Simulation summary

compound  symmetry  case  measured  theory  remark  formation energy [eV/atom]
IrAg  P6̄m2  -  -  RPBE  -  0.41
Pb2ZrHfO6  P4/mmm  -  -  WC  doubtful: it includes the strain energy of another functional's geometry  -2.69
MnNiW2O8  C2/m  -  -  PBE+U  -  -1.98
LuScGaN₃  I4mm  -  -  GGA-PBE  doubtful: it includes the strain energy of another functional's geometry  -1.12
In₂Ga₄P₅As  Cm  -  -  PBE+D3(BJ)  doubtful: it includes the strain energy of another functional's geometry  -0.28
Zr₃C₂N  P6₃22  -  -  GGA-PBEsol  -  -1.12
Cu3Au-type Pt₃Mn  -  FM spin arrangement  -  r²SCAN+rVV10  -  -0.52
MoPtTe₄  P6̄m2  -  -  rVV10  -  -0.08
LuScAlN₃  Imm2  -  -  GGA-PBE  doubtful: it includes the strain energy of another functional's geometry  -1.53
Ti₂ZrSe₆  -  2D sheet  -  GGA-PBE  doubtful: it includes the strain energy of another functional's geometry  -1.17
ordered WS₁.₅Se₀.₅  P6̄m2  -  -  LDA  doubtful: it includes the strain energy of another functional's geometry  -0.92
Pb2SSe  R-3m  -  -  GGA-PBEsol  -  -0.56
LiZn₃SbO₆  R3̄c  -  -  SevenNet-l3i5 (machine-learned potential)  -  -1.40
InGaMgO₄  R3m  -  -  revPBE  doubtful: it includes the strain energy of another functional's geometry  -1.85
2H-carborundum  P6₃mc  -  SiC (phase not stated): formation enthalpy -65.3 kJ/mol, or -0.338 eV/atom (298 K)  r²SCAN  doubtful: it includes the strain energy of another functional's geometry  -0.35
In₂GaN₃  P3m1  -  -  PET-OMat-S+D3(BJ) (machine-learned potential)  -  -0.17